{"formula": "rhombohedral TiSrCl6", "sg": "R-3m", "xc": "DFT-PBEsol", "C11 [GPa]": 2.74, "C12 [GPa]": 1.02, "C13 [GPa]": 4.06, "C33 [GPa]": 62.11, "C44 [GPa]": 2.94}
{"formula": "cubic IrPtTiMg", "sg": "F-43m", "xc": "DFT-PBEsol", "remark": "doubtful: the cell is unstable against strain in DFT", "C11 [GPa]": 115.2, "C12 [GPa]": 229.6, "C44 [GPa]": 96.19}
{"formula": "rhombohedral CoBa2Si", "sg": "R3m", "xc": "PET-OMat-S (machine-learned potential)", "C11 [GPa]": 41.53, "C12 [GPa]": 19.53, "C13 [GPa]": 0.16, "C33 [GPa]": -0.43, "C44 [GPa]": -0.17}
{"formula": "cubic PtScLiSi", "sg": "F-43m", "xc": "SevenNet-l3i5 (machine-learned potential)", "C11 [GPa]": 113.1, "C12 [GPa]": 113.9, "C44 [GPa]": 58.37}